First-principles data

- a-In-Zn-O (cation ratio In:Zn = 1:2), O atom (bonded to 1 In and 3 Zn; 3.04 Å from the defect) at interstitial H (charge +1; as a hydroxyl; nearest metals Zn at 2.4 Å, Zn at 2.5 Å, Zn at 2.6 Å, In at 2.7 Å and Zn at 3.0 Å): r²SCAN (remark: not checked against measurements; a learned potential made the glass; without the cell's charged background, about 0.2 eV higher per unit of positive charge; with the core hole its sign may differ) O 1s BE shift (initial state only) vs. mean O BE of the defect-free film 0.41 eV, defect-induced initial-state shift in the O 1s binding energy of the same atom 0.21 eV
- TiSi2 in Cmcm, Pd migration by the vacancy mechanism, on Ti's site, paired with a vacancy of Ti, axes a < c < b: optB86b-vdW on r2SCAN geometries (remark: not checked against measurements) solute–vacancy binding energy (positive = attractive) 0.21 eV
- amorphous InGaZnO4 with 6.9 OH per nm², band of the Al-O stretch of O bonded to Al, Ga and In (mixed with the Ga-O stretch of O bonded to Al, Ga and In; the higher in wavenumber of 2 such; one mode per cell) at the reacting site after the step O-H* + O-AlMe2* → (O)2AlMe* + CH4 (earlier: AlMe3 monomer binds at O-H and loses Me as CH4), 1.2 nm² cell: rev-vdW-DF2 (remark: not checked against measurements; one small patch, and a learned potential made the glass; the product may have lower forms) infrared band strength per cell for out-of-plane polarisation 40 km/mol
- β-silicon nitride, Tc-on-Si substitution (Tc<sub>Si</sub>), net spin 1 μB at charge -2 and 0 μB at charge -3, in a metastable form at charge -3: DD-r2SCAN (remark: one charge is never the lowest (negative U); a lower electronic state was found; such barriers missed their lab check, and real ones can be far lower) classical barrier for electron capture at charge state -2 (configuration-coordinate diagram) 0.07 eV, activation barrier for capture of an electron at charge -2, Marcus model 0.05 eV